[HSE06+SOC] Zn₇P₁₀ [Fdd2, No. 43], p-type carriers: Seebeck coefficient at 300 K and a carrier concentration of 1e+18 cm⁻³ = 558 μV K⁻¹, Seebeck coefficient at 300 K and a carrier concentration of 1e+19 cm⁻³ = 362 μV K⁻¹, Seebeck coefficient at 300 K and a carrier concentration of 1e+20 cm⁻³ = 184 μV K⁻¹, Seebeck coefficient at 300 K and a carrier concentration of 1e+21 cm⁻³ = 66 μV K⁻¹
[r²SCAN+rVV10] Sr2MgBiSb [Cmc21]: root-mean-square displacement of Sr along one axis at 0 K = 0.048 Å, root-mean-square displacement of Mg along one axis at 0 K = 0.062 Å, root-mean-square displacement of Bi along one axis at 0 K = 0.039 Å, root-mean-square displacement of Sb along one axis at 0 K = 0.040 Å
[r²SCAN+SOC] Sn₂Pd₂NbY [Pmn2₁, No. 31] (remark: The undoped crystal's own electrons and holes change the coefficient by 10 μV/K or more up to 10¹⁹ per cm³ at 600 K and up to 10²⁰ at 900 K, and the second set's often at heavier doping and lower temperature too. Those values, of which some even have their sign reversed, hang on the gap, and on giving electrons and holes the same relaxation time. HSE06 gives these bands a gap of 0.54 eV): undoped thermopower at 300 K with ∇T along a = -212 μV K⁻¹, undoped thermopower at 600 K with ∇T along a = -76 μV K⁻¹, undoped thermopower at 900 K with ∇T along a = -43 μV K⁻¹, undoped b-axis Seebeck coefficient at 300 K = 276 μV K⁻¹, undoped b-axis Seebeck coefficient at 600 K = 80 μV K⁻¹, undoped b-axis Seebeck coefficient at 900 K = 29 μV K⁻¹
[HSE06+SOC] SnGeTe₂ [Pnma, No. 62]: b-axis electrical conductivity per relaxation time σ/τ of the undoped material at 300 K = 0.00029 ×10¹⁸ per Ω m s, b-axis electrical conductivity per relaxation time σ/τ of the undoped material at 600 K = 0.077 ×10¹⁸ per Ω m s, b-axis electrical conductivity per relaxation time σ/τ of the undoped material at 900 K = 0.66 ×10¹⁸ per Ω m s
[r²SCAN+rVV10 and r²SCAN] Sn₂CdBeAs₄ [I4̄2m, No. 121] (remark: signs depend on the cell's orientation): piezoelectric modulus e14 = -0.01 C/m², piezoelectric modulus e36 = 0.09 C/m²
[r²SCAN and r²SCAN+rVV10] C₁₂H₆N₂O₄Pb [Pmn2₁, No. 31]: refractive index for polarisation parallel to the a-axis = 2.256, refractive index for light polarized along the b axis = 1.647, nc = 1.823
[r²SCAN+SOC] GeF₃ [Fm3̄m, No. 225], p-type carriers: Seebeck coefficient at 600 K and a carrier concentration of 1e+18 cm⁻³ = 766 μV K⁻¹, Seebeck coefficient at 600 K and a carrier concentration of 1e+19 cm⁻³ = 567 μV K⁻¹, Seebeck coefficient at 600 K and a carrier concentration of 1e+20 cm⁻³ = 368 μV K⁻¹, Seebeck coefficient at 600 K and a carrier concentration of 1e+21 cm⁻³ = 167 μV K⁻¹
[r²SCAN and r²SCAN+rVV10] TaCu₃Te₂Se₂ [Cmm2, No. 35] (remark: signs depend on the cell's orientation): lattice-mediated part of the Pockels coefficient r51 = 0.13 pm/V, lattice-mediated part of the Pockels coefficient r13 = 0.41 pm/V, lattice-mediated part of the Pockels coefficient r33 = -0.27 pm/V, lattice-mediated part of the Pockels coefficient r23 = -0.12 pm/V, lattice-mediated part of the Pockels coefficient r42 = -0.27 pm/V
[PBEsol+SOC] In₄Au₃La [P4/mmm, No. 123]: ωp (E ∥ a) = 5.7 eV, plasma frequency ωp along c = 3.2 eV
[DFT-r2SCAN] Er3Cu4Si4 [Immm]: plasma frequency = 3.2 eV, Fermi-surface rms of the electron group velocity = 0.56 ×10⁶ m/s, ω_log = 18 meV, coupling-weighted RMS phonon energy = 25 meV, EPC constant λ × second moment of the phonon energy ⟨ω²⟩ = 110 meV², phonon energy at 50% of the integrated e-ph coupling strength λ = 17 meV
[DFT-r2SCAN] tetragonal LaOCl: shortest La–O bond length = 2.39 Å, shortest La–Cl bond length = 3.18 Å
[HSE06+SOC] Ti₃La₂Na₂O₁₀ [I4/mmm, No. 139], n-type carriers: Seebeck coefficient at 300 K and a carrier concentration of 1e+18 cm⁻³ = -466 μV K⁻¹, Seebeck coefficient at 300 K and a carrier concentration of 1e+19 cm⁻³ = -268 μV K⁻¹, Seebeck coefficient at 300 K and a carrier concentration of 1e+20 cm⁻³ = -80 μV K⁻¹